r2SCAN ΔSCF on r2SCAN+rVV10 geometries predicts that a C atom (in C8H13Pt; bonded to 3 H and C) of the adsorbed product of the step Pt(MeCp)Me3 → Pt(MeCp)Me2* + Me* on bare Cu(111) slab (coverage 1.14 per nm²) (remark: not checked against measurements; the product may have lower forms; the hole is probably overscreened in this small cell; a charge-transfer final state, so the main line may lie higher) has a core-level C 1s binding-energy shift (relative to C bonded to 3 H and C in gaseous Pt(MeCp)Me3, after adding the adsorbate-free surface's work function) of -0.36 eV and a final-state (screening) part of the C 1s shift (relative to C bonded to 3 H and C in gaseous Pt(MeCp)Me3, after adding the adsorbate-free surface's work function) of -1.58 eV. HSE06 ΔSCF on r2SCAN+rVV10 geometries predicts that a C atom (in C4H12NSi; bonded to 2 H, N and C; one of 2 alike) of the adsorbed product of the step SiH2(NEt2)2 → SiH2(NEt2)* + NEt2* on clean (-111)-oriented monoclinic HfO2 surface (coverage 0.76 per nm²) (remark: not checked against measurements; the product may have lower forms) has a C 1s core-level shift (CLS) vs. gas-phase BDEAS C bonded to 2 H, N and C of 0.08 eV. RPBE ΔSCF on r2SCAN+rVV10 geometries gives a C atom (bonded to 3 H and Si; C-Si 1.86 Å; one of 2 alike) of intact adsorbed SiMe3(NMe2) on Ru(0001), with a quarter layer of O in hcp hollows (2×2) (coverage 0.99 per nm²) (remark: not checked against measurements; the hole is probably overscreened in this small cell) a core-level C 1s binding-energy shift (relative to C bonded to 3 H and Si in gaseous SiMe3(NMe2), after adding the adsorbate-free surface's work function) of -0.20 eV. r2SCAN ΔSCF on r2SCAN+rVV10 geometries predicts that a C atom (bonded to 3 F and C) of intact adsorbed CF3COOH on bare (101) surface of anatase TiO2 (coverage 0.86 per nm²) (remark: not checked against measurements) has a C 1s binding energy shift relative to C bonded to 3 F and C in gas-phase CF3COOH of -1.07 eV, an initial-state C 1s CLS vs. C with 3 F and one C as nearest neighbors in CF3COOH vapor of 0.14 eV and a relaxation contribution to the C 1s chemical shift, referenced to carbon bonded to 3 F and one C in the free CF3COOH molecule of -1.21 eV.